BONH2 (#9); r²SCAN; mean atomic volume 6.1 Å3/atom
Rh3Sn2Bi(20-21) surface (#191); r²SCAN (remark: perhaps lowered by a distortion); surface energy γ 1.10 J/m²
calcium metagermanate garnet; Boltzmann equation in r2SCAN; fraction of the phonon thermal conductivity carried by interband tunneling at 300 K (r2SCAN BTE) 17.41 %; mean ratio of phonon line width to phonon frequency at 300 K (DFT-BTE, r2SCAN) 1.42 %
α-zinc molybdenum oxide(010) surface; r²SCAN; surface energy γ 0.43 J/m²
Cs7Ag4(110) surface (#12); GGA-PBEsol; WF 1.92 eV
Zn2GaAl3 (#63); r²SCAN; width of the energy window where the principal components of Re ε differ in sign 0.00 eV; chroma C* 0.0; lightness index L* 97; redness (a*) 0.00; CIE 1976 colour parameter b* 0.0; minimum ħω_p over polarizations 8.18 eV
Ag2HgGeS4 (#121), temperature: 900, bands: hse06, carriers: holes, doping: 19; phonons at Γ and the response to a field (r2SCAN); total (electronic + ionic) dielectric constant passed to AMSET 14.1; effective POP energy 16 meV
W2Mn3Os (#194); r2SCAN, with independent particles; thin-film extinction coefficient (k) at λ = 193 nm 2.71; film n at 193 nm 1.30; layer thickness d (OD = 3, λ = 193 nm) 40 nm
InGe3Te (#186); HSE; calculated band gap 0.40 eV
Cs6Rb2Pd (#225); r2SCAN+rVV10; density 2.19 g cm⁻³; E_hull (compound itself excluded from the hull) 44 meV per atom; atomization energy per atom 1.16 eV atom⁻¹; DOS at the Fermi level 0.93 per eV per atom
Ni3BeZn2 (#123); r²SCAN; bulk modulus K 179 GPa
Li2Pt3Ga (#164); r²SCAN; formation enthalpy -0.73 eV atom⁻¹
Sc2PdB3C3Bi (#174); r²SCAN; mean atomic volume 14.0 Å3/atom
YTcB2(101) surface (#62); r²SCAN; surface energy γ 2.09 J/m²
Dy2PCl2 (#164); r2SCAN, for the best-conducting or the mean polarisation; ħω at interband Im ε = 1 (best-conducting or mean polarization) 2.41 eV; energy ħω_pl of the lowest plasma resonance (highest-conductivity or mean polarisation) 1.82 eV
orthorhombic silver sulfocyanide (#58); HSE; calculated minimum vertical gap between the valence and conduction bands 3.55 eV